Calculated properties

According to ωB97M-V//ωB97X-D3(BJ), the gas-phase dissociation Sb(NMe2)⁻ → Sb + NMe2⁻ (remark: not checked against measurements) has a dissociation energy at 0 K of 2.47 eV. At the ωB97M-V//ωB97X-D3(BJ) level, the gas-phase dissociation TiH2Cl⁻ → TiHCl⁻ + H (remark: not checked against measurements; a ground state's spin is unsure) shows a dissociation energy at 0 K of 3.19 eV. At the ωB97M-V//ωB97X-D3(BJ) level, the dissociation of BH(OH)2⁺ into BH(OH)⁺ and OH in the gas phase (remark: not checked against measurements) shows a dissociation energy at 0 K of 2.07 eV. At the ωB97M-V//ωB97X-D3(BJ) level, anion bond dissociation (PO⁻ → O + P⁻, gas phase) (remark: not checked against measurements) shows a dissociation energy at 0 K of 6.50 eV. At the ωB97M-V//ωB97X-D3(BJ) level, the gas-phase dissociation Cu(allyl)⁻ (rearranged) → Cu⁻ + allyl (remark: not checked against measurements) shows a dissociation energy at 0 K of 1.29 eV. At the ωB97M-V//ωB97X-D3(BJ) level, the gas-phase dissociation CoCp(PH3)⁺ → Co(PH3)⁺ + Cp (remark: not checked against measurements) shows a dissociation energy at 0 K of 3.28 eV. At the ωB97M-V//ωB97X-D3(BJ) level, NH2⁺ formation by elimination of neutral SbBr2 from gas-phase SbBr2(NH2)⁺ (remark: not checked against measurements) shows a dissociation energy at 0 K of 4.67 eV. According to ωB97M-V//ωB97X-D3(BJ), the dissociation of RhF2(OH)⁺ into RhF2⁺ and OH in the gas phase (remark: not checked against measurements; a ground state's spin is unsure) has a dissociation energy at 0 K of 1.93 eV. At the ωB97M-V//ωB97X-D3(BJ) level, gas-phase fragmentation of the IrCl3(NH2)⁻ anion to IrCl2(NH2)⁻ and atomic chlorine (remark: not checked against measurements; a ground state's spin is unsure) shows a dissociation energy at 0 K of 3.82 eV. According to ωB97M-V//ωB97X-D3(BJ), the gas-phase dissociation Zr(OiPr)3⁻ → Zr(OiPr)2⁻ + OiPr (remark: not checked against measurements) has a dissociation energy at 0 K of 4.82 eV. At the ωB97M-V//ωB97X-D3(BJ) level, gas-phase fragmentation of the Nb(SiH3)F4⁻ anion to Nb(SiH3)F3⁻ and atomic fluorine (remark: not checked against measurements) shows a dissociation energy at 0 K of 5.57 eV. According to ωB97M-V//ωB97X-D3(BJ), the gas-phase dissociation SnMeCl2⁻ → SnCl2 + CH3⁻ (remark: not checked against measurements) has a dissociation energy at 0 K of 4.05 eV.